## VCo₃Zn₂ (No. 123)
SOGGA results
second-order elastic constant C33: 278.0 GPa
second-order elastic constant C44: 117.7 GPa
Poisson's ratio from the Hill-averaged bulk and shear moduli: 0.315
longitudinal wave speed c_L in a polycrystal: 6.092 km s⁻¹
isotropic aggregate V_S: 3.167 km s⁻¹
Debye temperature Θ_D from the average sound velocity: 471.1 K